First-principles data

compound & symmetry & case & theory & remark & result \\
\hline
Al2Sc & Fd-3m, no. 227 & 0.2 at% Sc above stoichiometry & RPBE + transition-state theory with r2SCAN vibrations & the same calculation in r2SCAN missed its lab check on diffusion in compounds; a lower path may exist & activation energy for net-transport (non-tracer) diffusion of whole formula units at 300 °C 1.45 eV; log10 of the mass-transport (not tracer) diffusion coefficient of whole formula units in cm²/s at 100 °C -23.7; log10 of the mass-transport (not tracer) diffusion coefficient of whole formula units in cm²/s at 300 °C -16.8; log10 of the mass-transport (not tracer) diffusion coefficient of whole formula units in cm²/s at 400 °C -14.9 \\
Al3Lu & Pm-3m, no. 221 & stoichiometric composition & RPBE + transition-state theory with r2SCAN vibrations & the same calculation in r2SCAN missed its lab check on diffusion in compounds; a lower path may exist & activation energy for net-transport (non-tracer) diffusion of whole formula units at 300 °C 3.71 eV; log10 of the mass-transport (not tracer) diffusion coefficient of whole formula units in cm²/s at 100 °C -46.5; log10 of the mass-transport (not tracer) diffusion coefficient of whole formula units in cm²/s at 300 °C -29.0; log10 of the mass-transport (not tracer) diffusion coefficient of whole formula units in cm²/s at 400 °C -24.2 \\
Pt2Si & I4/mmm & stoichiometric crystal & RPBE + transition-state theory with r2SCAN vibrations & the same calculation in r2SCAN missed its lab check on diffusion in compounds; a lower path may exist & Arrhenius activation energy of the c-axis mass-transport diffusion coefficient of complete formula units (not a tracer coefficient) at 300 °C 3.34 eV; log10[D_f.u. (cm² s⁻¹)] for net mass transport, not tracer diffusion, at 100 °C, ∥ c -45.3; log10[D_f.u. (cm² s⁻¹)] for net mass transport, not tracer diffusion, at 300 °C, ∥ c -29.6; log10[D_f.u. (cm² s⁻¹)] for net mass transport, not tracer diffusion, at 400 °C, ∥ c -25.2 \\
Al2Ti & Cmmm, no. 65 & stoichiometric composition, lattice parameter a smaller than b & RPBE + transition-state theory with r2SCAN vibrations & the same calculation in r2SCAN missed its lab check on diffusion in compounds; a lower path may exist & E_a(D_f.u., ∥ a, 300 °C) for net transport of whole formula units, non-tracer 3.46 eV; log10 of the mass-transport (not tracer) diffusion coefficient of whole formula units in cm²/s at 100 °C along the a axis -46.8; log10 of the mass-transport (not tracer) diffusion coefficient of whole formula units in cm²/s at 300 °C along the a axis -30.5; log10 of the mass-transport (not tracer) diffusion coefficient of whole formula units in cm²/s at 400 °C along the a axis -26.0 \\
TiSi2 (titanium disilicide) & Cmcm, no. 63 & 0.2 at% Si above stoichiometry & RPBE + transition-state theory with r2SCAN vibrations & the same calculation in r2SCAN missed its lab check on diffusion in compounds; leaves out a mechanism that could be faster; a lower path may exist & E_a(D_f.u., ∥ a, 300 °C) for net transport of whole formula units, non-tracer 3.39 eV; log10 of the mass-transport (not tracer) diffusion coefficient of whole formula units in cm²/s at 100 °C along the a axis -45.8; log10 of the mass-transport (not tracer) diffusion coefficient of whole formula units in cm²/s at 300 °C along the a axis -29.9; log10 of the mass-transport (not tracer) diffusion coefficient of whole formula units in cm²/s at 400 °C along the a axis -25.4 \\
Ru2Al3 & I4/mmm, no. 139 & 0.2 at% Ru above stoichiometry & r2SCAN + transition-state theory with r2SCAN vibrations & this method missed its lab check on diffusion in compounds; a lower path may exist; uses lower magnetic states in which it wasn't relaxed & Arrhenius activation energy of the c-axis mass-transport diffusion coefficient of complete formula units (not a tracer coefficient) at 300 °C 3.76 eV; log10[D_f.u. (cm² s⁻¹)] for net mass transport, not tracer diffusion, at 100 °C, ∥ c -52.3; log10[D_f.u. (cm² s⁻¹)] for net mass transport, not tracer diffusion, at 300 °C, ∥ c -34.5; log10[D_f.u. (cm² s⁻¹)] for net mass transport, not tracer diffusion, at 400 °C, ∥ c -29.6; pre-exponential factor of the net-transport (non-tracer) diffusion coefficient of whole formula units along the c axis 0.03 cm²/s; ΔV* of the net-transport diffusivity of whole formula units (not tracer), along c 0.99 atomic volumes \\
NiSi (nickel monosilicide) & Pnma, no. 62 & 0.2 at% Ni above stoichiometry & RPBE + transition-state theory with r2SCAN vibrations & the same calculation in r2SCAN missed its lab check on diffusion in compounds; a lower path may exist & E_a(D_f.u., ∥ a, 300 °C) for net transport of whole formula units, non-tracer 2.15 eV; log10 of the mass-transport (not tracer) diffusion coefficient of whole formula units in cm²/s at 100 °C along the a axis -31.0; log10 of the mass-transport (not tracer) diffusion coefficient of whole formula units in cm²/s at 300 °C along the a axis -21.3; log10 of the mass-transport (not tracer) diffusion coefficient of whole formula units in cm²/s at 400 °C along the a axis -18.5 \\
W5Si3 (pentatungsten trisilicide) & I4/mcm, no. 140 & 0.2 at% Si above stoichiometry & RPBE + transition-state theory with r2SCAN vibrations & the same calculation in r2SCAN missed its lab check on diffusion in compounds; leaves out a mechanism that could be faster; a lower path may exist & E_a(D_f.u., ⊥ c, 300 °C) for net transport of whole formula units, non-tracer 4.73 eV; log10 of the mass-transport (not tracer) diffusion coefficient of whole formula units in cm²/s at 100 °C in the basal plane -65.8; log10 of the mass-transport (not tracer) diffusion coefficient of whole formula units in cm²/s at 300 °C in the basal plane -43.5; log10 of the mass-transport (not tracer) diffusion coefficient of whole formula units in cm²/s at 400 °C in the basal plane -37.3 \\
Pt2Al3 & P-3m1 & stoichiometric crystal & r2SCAN + transition-state theory with r2SCAN vibrations & this method missed its lab check on diffusion in compounds; a lower path may exist & E_a(D_f.u., ⊥ c, 300 °C) for net transport of whole formula units, non-tracer 3.79 eV; log10 of the mass-transport (not tracer) diffusion coefficient of whole formula units in cm²/s at 100 °C in the basal plane -51.4; log10 of the mass-transport (not tracer) diffusion coefficient of whole formula units in cm²/s at 300 °C in the basal plane -33.5; log10 of the mass-transport (not tracer) diffusion coefficient of whole formula units in cm²/s at 400 °C in the basal plane -28.6; D_0 for net transport of whole formula units (not tracer), ⟂ c 0.7 cm²/s; basal-plane activation volume for net diffusive transport of whole formula units (not tracer diffusion) -0.22 atomic volumes \\
VSi2 (vanadium disilicide) & P6_222, no. 180 & 0.2 at% Si above stoichiometry & r2SCAN + transition-state theory with r2SCAN vibrations & this method missed its lab check on diffusion in compounds; leaves out a mechanism that could be faster; a lower path may exist; uses lower magnetic states in which it wasn't relaxed & Arrhenius activation energy of the c-axis mass-transport diffusion coefficient of complete formula units (not a tracer coefficient) at 300 °C 4.72 eV; log10[D_f.u. (cm² s⁻¹)] for net mass transport, not tracer diffusion, at 100 °C, ∥ c -65.4; log10[D_f.u. (cm² s⁻¹)] for net mass transport, not tracer diffusion, at 300 °C, ∥ c -43.3; log10[D_f.u. (cm² s⁻¹)] for net mass transport, not tracer diffusion, at 400 °C, ∥ c -37.2; pre-exponential factor of the net-transport (non-tracer) diffusion coefficient of whole formula units along the c axis 0.01 cm²/s; ΔV* of the net-transport diffusivity of whole formula units (not tracer), along c 0.56 atomic volumes \\
Zr3Al & Pm-3m & 0.2 at.% excess Al & RPBE + transition-state theory with r2SCAN vibrations & the same calculation in r2SCAN missed its lab check on diffusion in compounds; leaves out a mechanism that could be faster; a lower path may exist & activation energy for net-transport (non-tracer) diffusion of whole formula units at 300 °C 2.69 eV; log10 of the mass-transport (not tracer) diffusion coefficient of whole formula units in cm²/s at 100 °C -39.1; log10 of the mass-transport (not tracer) diffusion coefficient of whole formula units in cm²/s at 300 °C -26.4; log10 of the mass-transport (not tracer) diffusion coefficient of whole formula units in cm²/s at 400 °C -22.9 \\
Mo3Al & Pm-3n, no. 223 & 0.2 at% Al above stoichiometry & PBEsol + transition-state theory with r2SCAN vibrations & the same calculation in r2SCAN missed its lab check on diffusion in compounds; a lower path may exist & activation energy for net-transport (non-tracer) diffusion of whole formula units at 300 °C 5.52 eV; log10 of the mass-transport (not tracer) diffusion coefficient of whole formula units in cm²/s at 100 °C -76.3; log10 of the mass-transport (not tracer) diffusion coefficient of whole formula units in cm²/s at 300 °C -50.3; log10 of the mass-transport (not tracer) diffusion coefficient of whole formula units in cm²/s at 400 °C -43.1 \\